* CdSe [Fm-3m], -1.2% biaxial strain in the (110) plane: PBEsol+SOC DOS within ~0.2 eV of EF 0.309 states/eV per atom, average electron speed at the Fermi level 3.960 10⁵ m/s
* TaAlCu4 [F-43m, No. 216]: r2SCAN meta-GGA DOS within ~0.2 eV of EF 0.849 states/eV per atom